compound, case, method, remark, result
reaction Mo(N(CH3)2)4* + H* → Mo(N(CH3)2)3* + HN(CH3)2* on Mo(321), -, harmonic transition-state theory on optB88-vdW//rev-vdW-DF2, "the same calculation in rev-vdW-DF2 missed its lab check on barriers; the barrier may be far too high, as the path may not begin at the reactant's lowest pose; only an estimate, as no saddle converged", "400 °C forward rate constant per site at unit coverages, log10(k/s⁻¹) 6.6; log₁₀(k_−1/s⁻¹), reverse step, per site with θ = 1 for each reacting adsorbate, T = 300 °C -2.8"
reaction Ru(CH2CHCHCH2)(PhEt)* → Ru(CH2CHCHCH)(PhEt)* + H* on Ru(0001) precovered with 7.5 CO per nm², "1.59 nm² cell, PhEt: ethylbenzene", harmonic transition-state theory on RPBE//rev-vdW-DF2, "an adsorbate's ring lies on the surface, and has nearly left its metal; an adsorbed state may be short-lived; may be too fast, as any rise to the separated fragments isn't counted; the reactant is unbound in this method, so this means little", "200 °C forward rate constant, log10(k/s⁻¹) 11.7; 300 °C forward rate constant, log10(k/s⁻¹) 12.1; 400 °C forward rate constant, log10(k/s⁻¹) 12.4"
cleavage of CH3CH2OH* into CH3CH2O* and H* on the (111) face of iridium predosed with 2.5 Me-amd per square nanometre, "1.61 nm² cell, Me-amd: N,N'-dimethylacetamidinate", harmonic transition-state theory on RPBE//rev-vdW-DF2, -, "200 °C forward rate constant, log10(k/s⁻¹) 4.5; 300 °C forward rate constant, log10(k/s⁻¹) 5.9; 400 °C forward rate constant, log10(k/s⁻¹) 6.8; log₁₀(k_−1/s⁻¹), reverse step, per site with θ = 1 for each reacting adsorbate, T = 300 °C 9.8"
cleavage of Si2H6* into SiH3SiH2* and H* on the (111) face of rhodium predosed with 2.5 Me-amd per square nanometre, "1.57 nm² cell, Me-amd: N,N'-dimethylacetamidinate", harmonic transition-state theory on RPBE//rev-vdW-DF2, "it may split as it lands; the saddle has no imaginary mode on a rigid slab; the saddle is mainly another motion than the bond's breaking; further bonds break past the saddle; the reactant is unbound in this method, so this means little", "200 °C forward rate constant, log10(k/s⁻¹) 3.2; 300 °C forward rate constant, log10(k/s⁻¹) 4.6; 400 °C forward rate constant, log10(k/s⁻¹) 5.6"